Task: estimate the PBEsol+DMFT result for FeCd2 (Cmcm).
Answer: maximum long-time d-shell magnetic moment in the paramagnetic phase 2.447 μ_B and largest instantaneous d-shell magnetic moment 2.642 μ_B

Q: What does PBEsol give for double perovskite Ba2MgTeO6?
A: The bulk modulus B is 125 GPa.

Task: estimate the SCAN result for ScInAl2N4 (P-4m2) (+0.8% isotropic strain within the (001) plane).
Answer: mean atomic volume 12.6 A^3/atom

Task: estimate the LDA result for Sr2Pb (Fm-3m) (remark: without LO-TO splitting).
Answer: maximum zone-center phonon frequency (no LO-TO splitting) 112 cm-1